Calculated properties

HSE06-D3(BJ)//r2SCAN+rVV10 run on Si(001)-(2×1):Cl, reaction AsH3(g) + Cl* → AsH2* + HCl(g) (exchange with a surface group; the two bonds swap partners) at a surface Si atom, periodic cell with a 2.36 nm² cross section (remark: not checked against measurements; includes a rearrangement after desorption) finished: desorption energy E_des of the gaseous product = -0.18 eV
r2SCAN+rVV10 run on α-cristobalite SiO2(101) with 4.9 Si-H per nm², etch step (*O)3SiH + HF(g) + HF(g) → (*O)2SiHF + *OH + HF(g) (HF breaking the Si-O back bond, with a second HF as the proton's relay), periodic slab with a lateral area of 1.63 nm² (remark: not checked against measurements; a better way to the gas may need less) finished: desorption energy of the gas-phase product = 0.36 eV
ωB97M-V//r2SCAN+rVV10 run on aminated monoclinic HfO₂(001), with 3.8 bridging NH₂ and 3.8 bridging OH per nm², etch step *Hf + *NH2 + HI(g) → *Hf-I + NH3(g) (HI turning NH2 into NH3), lateral cell area of 1.06 nm² (remark: not checked against measurements; a better way to the gas may need less; the surface is metastable, as it has a lower form) finished: desorption energy (E_des) of the gas-phase product = 1.26 eV
rev-vdW-DF2//r2SCAN+rVV10 run on Mo(110) with 3.6×10¹⁴ F/cm² on its terrace, etch step *MoF3 + *F → MoF4(g) (the Mo is an adatom, and takes F from the terrace), lateral cell area of 1.12 nm² (remark: not checked against measurements; a structure isn't fully relaxed; the open-shell product is less sure) finished: desorption energy (E_des) of the gas-phase product = 4.02 eV, energy cost of releasing the gaseous product from its lowest adsorbed form found = 4.50 eV
HSE06-D3(BJ)//r2SCAN+rVV10 run on Si(001)-(2×1):Cl, reaction GeH4(g) + Cl* → GeH3* + HCl(g) (exchange with a surface group; the two bonds swap partners) at a surface Ge atom next to Si, 2.36 nm² slab cell (remark: not checked against measurements; includes a rearrangement after desorption) finished: E_des of the gaseous product = -0.13 eV
r2SCAN+rVV10 run on W(110) with 0.9×10¹⁴ Br/cm² on its terrace, etch step *WBr3 + *Br → WBr4(g) (the W is an adatom, and takes Br from the terrace), lateral cell area of 1.13 nm² (remark: not checked against measurements; the open-shell product is less sure) finished: energy cost of releasing the gaseous product from its lowest adsorbed form found = 6.12 eV